First-principles data

According to TASK, VSi4 (space group Im-3m) has a density of states within about 0.2 eV of the Fermi level of 0.431 states/eV per atom.
According to HISS, Sn2Co4Mo3 (space group P-3m1, #164) (+2.25% [1-100]/[0001] shear strain) has a density of states within about 0.2 eV of the Fermi level of 0.331 states/eV per atom, a spin polarisation near the Fermi level of 20.86 % and a largest spin moment on one atom of 1.831 μB.